Calculated properties

According to ωB97X-D3(BJ), the gas-phase abstraction Ru(cymene)(chd) + CH3 → Ru(cyclo[C(CH(CH2)(CH3))CHCHC(CH3)CHCH])(chd) + CH4 (chd: 1,3-cyclohexadiene, cymene: p-cymene) has a Hirshfeld charge q(Ru) in the first product of 0.32 e, a length of the newly formed C–H bond in the second product of 1.10 Å, a Mayer bond order of the new C-H bond in the second product of 1.00 and a Hirshfeld charge of the carbon atom in the second product of -0.17 e. According to ωB97X-D3(BJ), the abstraction Ru(CH2CHCHCH2)(PhEt)(g) + O(g) → Ru(cyclo[C(CHCH3)CHCHCHCHCH])(CH2CHCHCH2)(g) + OH(g) (PhEt: ethylbenzene) has a Hirshfeld charge q(Ru) in the first product of 0.33 e, a length of the newly formed O–H bond in the second product of 0.98 Å, a Mayer bond order of the new O-H bond in the second product of 0.99 and a Hirshfeld charge of the oxygen atom in the second product of -0.17 e.